At the LDA level, ScTiNi2 (P4/mmm) shows a density of states within about 0.2 eV of the Fermi level of 1.019 states/eV per atom and a mean Fermi velocity of 3.148 10⁵ m/s.

At the HSE06 level, Na2 Sc1 Se4 Y1 (P2/m) shows a lattice constant a of 6.974 Å, a lattice constant b of 4.024 Å, a lattice constant c of 7.316 Å, a density of 4.228 g/cm³, a mean distance to the nearest neighbour of 2.825 Å and a mean distance from Sc to its 6 nearest neighbours of 2.750 Å.

According to LDA, Au4 Ga3 Sn3 (P3m1) has a formation energy of -0.23 eV per atom.

At the PET-OMat-S (machine-learned potential) level, B2 Ir1 La1 Ru1 (I-4m2) shows an elastic constant C44 of 37.69 GPa, a Poisson's ratio (Hill average) of 0.260, a longitudinal speed of sound in a polycrystal of 4.840 km/s, a transverse speed of sound in a polycrystal of 2.759 km/s and an elastic Debye temperature of 363.0 K.